First-principles data

r2SCAN+SOC run on Hf2MoZn2 in Cmmm, Ti replacing Mo, site fraction 1/7 (remark: doubtful: it includes the strain energy of another functional's geometry) finished: substitutional energy = -0.03 eV
r²SCAN run on GeHfO8Ti2 in Pmm2, Sb replacing Ge, site fraction 1/4 finished: substitutional energy = 1.41 eV
N12 run on Ag5Sn in R32, Cu replacing Ag (next to 10 Ag and 2 Sn), site fraction 1/20 (remark: doubtful: it includes the strain energy of another functional's geometry) finished: substitutional energy = 0.27 eV
AM05 run on Pt4Si4Zr3 in C2/m, Bi replacing Si (next to 6 Pt and 3 Zr), site fraction 1/12 (remark: doubtful: it includes the strain energy of another functional's geometry) finished: substitutional energy = 3.51 eV
r2SCAN+D3(BJ)-ATM run on Al7Ti6 in R-3m, Ge replacing Al (6-fold site), site fraction 1/28 finished: substitutional energy = 0.27 eV
r2SCAN+rVV10 run on CsCl-type BeTi, Zr replacing Ti, site fraction 1/32 finished: substitutional energy = 0.35 eV
PBEsol run on ordered GaP0.125As0.875 in I-42m, Ge replacing Ga (next to 3 As and 1 P), site fraction 1/16 (remark: doubtful) finished: substitutional energy = 1.24 eV
PBEsol run on AgCuIn4 in Cccm, Pd replacing Cu, site fraction 1/6 (remark: doubtful) finished: substitutional energy = -1.28 eV
r²SCAN run on Mo7Nb in R-3m, Sc replacing Nb, site fraction 1/4 finished: substitutional energy = 0.43 eV
MS-PBEl run on VSi2 in P3212, Pb substituting for V, 1 in 9 (remark: doubtful: it includes the strain energy of another functional's geometry) finished: substitutional energy = 6.87 eV
LDA run on Ga5AlAsSb5 in P3m1, Cd substituting for Ga (site 2 of 5), 1 in 15 (remark: doubtful: it includes the strain energy of another functional's geometry) finished: substitutional energy = 0.76 eV
PBEsol run on Au3BiIn3Sb2 in P3m1, Hg replacing Au (next to 4 In and 4 Sb), site fraction 1/12 (remark: doubtful) finished: substitutional energy = 0.74 eV
PBEsol run on ordered Rb0.5K0.5SrI3 in R3, Se replacing I (site 1 of 2), site fraction 1/18 finished: substitutional energy = 2.37 eV
SCAN run on calcium scandate in I41/amd, Se replacing O, site fraction 1/16 (remark: doubtful: it includes the strain energy of another functional's geometry) finished: substitutional energy = 4.04 eV
r²SCAN run on PTeY2 in R3m, La replacing Y (3-fold site), site fraction 1/14 finished: substitutional energy = 0.10 eV
vdW-DF2 run on cubic TiS2 in Fd-3m, Ca substituting for Ti, 1 in 16 (remark: doubtful: it includes the strain energy of another functional's geometry) finished: substitutional energy = 0.83 eV
r2SCAN+SOC run on Ba2Pd3Ga4Sn in C222, Al substituting for Ga (site 1 of 3), 1 in 12 (remark: doubtful: it includes the strain energy of another functional's geometry) finished: substitutional energy = -0.04 eV
PBEsol run on CuS4SbSn in Imma, P replacing Sb, site fraction 1/4 finished: substitutional energy = 0.52 eV
MACE-MPA-0 (machine-learned potential) run on Au4InZn3 in Pmma, Cd replacing In, site fraction 1/4 finished: substitutional energy = -0.25 eV
r²SCAN run on CuCo2Te4 in I41/amd, P substituting for Te, 1 in 16 finished: substitutional energy = 0.52 eV
r2SCAN+D3(BJ) run on HfTe2 in P63mc, Sc substituting for Hf, 1 in 8 finished: substitutional energy = -0.68 eV
r2SCAN+SOC run on AgB2Ba2O6 in C2/m, Ge replacing B, site fraction 1/6 (remark: doubtful: it includes the strain energy of another functional's geometry) finished: substitutional energy = 2.35 eV
PBEsol run on CaMg6Y in P4/mmm, Li substituting for Mg (site 1 of 2), 1 in 24 finished: substitutional energy = 0.25 eV
PET-MAD-S 1.6 (machine-learned potential) run on CdInSbS in R3m, Ag substituting for Cd, 1 in 7 finished: substitutional energy = 0.90 eV